First-principles data

a dielectric-dependent hybrid + SOC run on interface of Ba0.5Pb0.5Hf0.25Ti0.75O3 with PbSnxTi1−xO3 (x = 0.25), strained to BiSc0.75In0.25O3 (001) finished: hole barrier from the first layer into the second = -0.325 eV, calculated first layer's gap = 2.81 eV, calculated second layer's gap = 2.52 eV
a dielectric-dependent hybrid + SOC run on interface of AgNbO3 with CaHfO3, strained to CaHfO3 (001) finished: hole barrier from the first layer into the second = 1.21 eV, calculated first layer's gap = 2.25 eV, calculated second layer's gap = 6.70 eV
a dielectric-dependent hybrid + SOC run on interface of β-Al1.25In0.25Ga0.5O3 with β-AlInxGa1−xO3 (x = 0.25), strained to β-Al1.25In0.25Ga0.5O3 (001) (remark: this method failed a lab check: barrier for holes) finished: hole barrier from the first layer into the second = -0.0585 eV
HSE06 + SOC run on interface of MgxZn1−xO (x = 0.1875) with ZnO, strained to Al0.25Ga0.75N (0001) (remark: this method failed a lab check: barrier for holes) finished: hole barrier from the first layer into the second = -0.142 eV
HSE06 + SOC run on In0.8125Ga0.1875As/Hg0.0625Zn0.125Mg0.8125Se on In0.8125Ga0.1875As(110) finished: hole barrier from the first layer into the second = 1.45 eV, calculated first layer's gap = 0.394 eV, calculated second layer's gap = 2.79 eV
a dielectric-dependent hybrid + SOC run on interface of BaxPb1−xZrO3 (x = 0.5) with LaAlxSc1−xO3 (x = 0.25), strained to Ba0.5Pb0.5Hf0.5Ti0.5O3 (001) finished: hole barrier from the first layer into the second = 0.544 eV, calculated first layer's gap = 4.04 eV, calculated second layer's gap = 6.22 eV
a dielectric-dependent hybrid + SOC run on interface of BaSnO3 with LaLuO3, strained to Ba0.5Sr0.5ZrO3 (001) finished: hole barrier from the first layer into the second = -0.802 eV, calculated first layer's gap = 2.89 eV, calculated second layer's gap = 6.60 eV
a dielectric-dependent hybrid + SOC run on SrZrO3/BaTiO3 on LaScO3(001) finished: hole barrier from the first layer into the second = -0.929 eV, calculated first layer's gap = 5.90 eV, calculated second layer's gap = 3.10 eV
HSE06 + SOC run on interface of InxGa1−xP (x = 0.5) with InxAl1−xP (x = 0.4375), strained to GaAs (001) finished: hole barrier from the first layer into the second = 0.322 eV, calculated first layer's gap = 1.94 eV
a dielectric-dependent hybrid + SOC run on interface of SrHfO3 with KTaxNb1−xO3 (x = 0.75), strained to KTa0.75Nb0.25O3 (001) finished: hole barrier from the first layer into the second = -0.240 eV, calculated first layer's gap = 6.31 eV, calculated second layer's gap = 3.45 eV
HSE06 + SOC run on interface of Ge with ZnSe1−xTex (x = 0.0625), strained to GaAs (110) finished: hole barrier from the first layer into the second = 1.39 eV, calculated first layer's gap = 0.711 eV, calculated second layer's gap = 2.19 eV
a dielectric-dependent hybrid + SOC run on interface of AgTaO3 with PbTiO3, strained to CaTiO3 (001) finished: hole barrier from the first layer into the second = -0.571 eV, calculated first layer's gap = 2.93 eV, calculated second layer's gap = 2.16 eV
HSE06 + SOC run on interface of AlSb with CdSe, strained to AlSb (110) finished: hole barrier from the first layer into the second = 1.16 eV, calculated first layer's gap = 1.54 eV, calculated second layer's gap = 1.34 eV
a dielectric-dependent hybrid + SOC run on interface of β-(AlxIn1−x)2O3 (x = 0.75) with β-AlInxGa1−xO3 (x = 0.25), strained to β-AlIn0.25Ga0.75O3 (001) (remark: this method failed a lab check: barrier for holes) finished: hole barrier from the first layer into the second = -0.137 eV
a dielectric-dependent hybrid + SOC run on β-Al0.75Ga1.25O3/β-Al0.75In0.25GaO3 on β-Al0.75Ga1.25O3(001) (remark: this method failed a lab check: barrier for holes) finished: hole barrier from the first layer into the second = -0.0454 eV
HSE06 + SOC run on interface of Si1−xGex (x = 0.90625) with MgS1−xSex (x = 0.5), strained to GaAs (110) finished: hole barrier from the first layer into the second = 2.70 eV, calculated first layer's gap = 0.745 eV, calculated second layer's gap = 3.84 eV
a dielectric-dependent hybrid + SOC run on interface of SrHfO3 with SrZrxSn1−xO3 (x = 0.75), strained to KTa0.75Sb0.25O3 (001) finished: hole barrier from the first layer into the second = 0.106 eV, calculated first layer's gap = 6.30 eV, calculated second layer's gap = 6.42 eV
a dielectric-dependent hybrid + SOC run on interface of Ba0.5Pb0.5Hf0.75Ti0.25O3 with LaScO3, strained to KNbO3 (001) finished: hole barrier from the first layer into the second = 0.735 eV, calculated first layer's gap = 3.67 eV, calculated second layer's gap = 6.20 eV
HSE06 + SOC run on interface of Si1−xGex (x = 0.90625) with Hg0.3125Zn0.6875S0.6875Se0.3125, strained to Ge (110) finished: hole barrier from the first layer into the second = 1.52 eV, calculated first layer's gap = 0.749 eV, calculated second layer's gap = 1.77 eV
HSE06 + SOC run on interface of GaN with AlxGa1−xN (x = 0.125), strained to AlN (0001) (remark: this method failed a lab check: barrier for holes) finished: hole barrier from the first layer into the second = 0.114 eV
a dielectric-dependent hybrid + SOC run on KTa0.5Nb0.5O3/AgNbO3 on KTa0.5Nb0.5O3(001) finished: hole barrier from the first layer into the second = -0.760 eV, calculated first layer's gap = 3.29 eV, calculated second layer's gap = 2.24 eV
a dielectric-dependent hybrid + SOC run on interface of LaAlxSc1−xO3 (x = 0.5) with KNbO3, strained to La0.5Bi0.5Al0.5Sc0.5O3 (001) finished: hole barrier from the first layer into the second = -0.0578 eV, calculated first layer's gap = 6.43 eV, calculated second layer's gap = 2.97 eV
HSE06 + SOC run on interface of MgxZn1−xO (x = 0.125) with Mg0.125Cd0.125Zn0.75O, strained to GaN (0001) (remark: this method failed a lab check: barrier for holes) finished: hole barrier from the first layer into the second = -0.00538 eV
HSE06 + SOC run on interface of AlxGa1−xN (x = 0.4375) with InxAl1−xN (x = 0.125), strained to GaN (0001) (remark: this method failed a lab check: barrier for holes) finished: hole barrier from the first layer into the second = 0.200 eV